crystal & system & theory & formation energy with Fermi level at valence band top (charge +1) [eV] & formation energy with Fermi level at valence band top (charge 0) [eV] & formation energy with Fermi level at valence band top (charge -1) [eV] \\
\hline
FeOCl-type TiNBr & bromine interstitial, host decomposition products as atomic reservoirs & r²SCAN+rVV10 with HSE06 band edges & 1.69 & 2.97 & 3.87 \\